DFT results

Formula	System	Theory	Result
transition structure for the gas-phase conversion of HF and SiH(NH2)3 into H2 and SiF(NH2)3	singlet path; second reactant: a molecular model of a hydride on nitride; surface modeled: silicon nitride	ωB97X-D3(BJ)	H-F distance (breaking bond) 1.22 Å; H-F Mayer bond order (breaking bond) 0.35; Si-H distance (breaking bond) 1.70 Å; Si-H Mayer bond order (breaking bond) 0.47; H-H distance (forming bond) 0.96 Å; H-H Mayer bond order (forming bond) 0.47
prereactive complex (MoOF4 + Si(OH)(NH2)3 → MoO(OSi(NH2)3)F3 + HF, gas phase)	singlet; second reactant: a molecular model of a silanol on nitride; surface modeled: silicon nitride	ωB97X-D3(BJ)	H-F distance (bond that the reaction forms) 2.11 Å; H-F Mayer bond order (bond that the reaction forms) 0.00
pre-reactive complex for the protonolysis reaction InF3 + HCOOH → In(HCOO)F2 + HF in the gas phase	S = 0	ωB97X-D3(BJ)	H-F distance (bond that the reaction forms) 1.45 Å; H-F Mayer bond order (bond that the reaction forms) 0.20
TS(NbF5 + SiH2Cl2 → Nb(SiHCl2)F4 + HF, gas-phase silylation)	on the singlet surface	ωB97X-D3(BJ)	H-F distance (forming bond) 1.11 Å; H-F Mayer bond order (forming bond) 0.51
TS of the protolysis MoF6(g) + HCl(g) → MoClF5(g) + HF(g)	on the singlet surface	ωB97X-D3(BJ)	H-F distance (forming bond) 1.23 Å; H-F Mayer bond order (forming bond) 0.34
gas-phase reaction HF + cyclo[CH2SiH2CH2SiH2] → CH3SiH2CH2SiH2F	second reactant: a molecular model of a carbosilane ring of two Si; surface modeled: a low-k organosilicate	ωB97X-D3(BJ)	H-F distance (reacting bond in the first reactant) 0.93 Å; H-F Mayer bond order (reacting bond in the first reactant) 0.97; Si-C distance (reacting bond in the second reactant) 1.89 Å; Si-C Mayer bond order (reacting bond in the second reactant) 1.03; Hirshfeld charge on the Si at the reaction site in the second reactant 0.34 e
TS of the protolysis IrF6(g) + N2H4(g) → Ir(NH2NH)F5(g) + HF(g)	quartet path	ωB97X-D3(BJ)	H-F distance (forming bond) 0.97 Å; H-F Mayer bond order (forming bond) 0.83
reactant complex (RC) for IrF6 + HN(CH3)2 → Ir(N(CH3)2)F5 + HF (protolysis, gas phase)	quartet electronic state	ωB97X-D3(BJ)	H-F distance (bond that the reaction forms) 1.54 Å; H-F Mayer bond order (bond that the reaction forms) 0.17